Calculated properties

According to DD-RSH-CAM, Gd on Zn's site in MgZn7Se8 in F-43m (an ordered alloy, on the 4b site with 4 Se neighbours at a mean 2.47 Å) has a d_min(Gd–Se), q = +1 of 2.71 Å and an off-centre displacement of the Gd atom at charge +1 of 0.04 Å.